Within DFT-LDA, SnO₂ [P-3m1] (remark: doubtful) is found to have a hole conductivity effective mass (directional harmonic mean) of 2.990 m_e.
Within GGA-PBEsol, Pd on the Rh site (Pd_Rh) (14-fold site) in Ti₂FeRh₅B₂ [P4/mbm] (1 in 20) is found to have a density of states N(E) averaged over approximately EF ± 0.4 eV of 0.753 states/eV per atom, a DOS spin polarization near EF of -32.27 %, a total spin moment ms of the cell of 15.11 μ_B and a maximum atom-resolved spin moment of 3.078 μ_B.
Within GGA-PBEsol, BaAuGa (001) [P2₁3] (10.4 Å film) is found to have an E_surf of 0.81 J m-2.
Y₆AsP₄Bi [C2/m] was studied in r²SCAN, where its formation enthalpy equals -1.71 eV per atom.
Within r²SCAN, ordered Sn₁.₅Si₀.₅C [P1] is found to have a density of states N(E) averaged over approximately EF ± 0.4 eV of 0.136 states/eV per atom.
Within r²SCAN, CsLiCdTe₂ (100) [I-4m2] (6.9 Å film) is found to have an E_vac − E_CBM of 2.81 eV.
Rh₂Sn (001) [Pnma] (16.0 Å film) was studied in HSE, where its calculated band gap equals 0.00 eV.
Within HSE, In on the Sc site (In_Sc) (6-fold site) in Sc₈C₃NS₃ [R-3m] (1 in 16) is found to have a density of states N(E) averaged over approximately EF ± 0.4 eV of 0.217 states/eV per atom.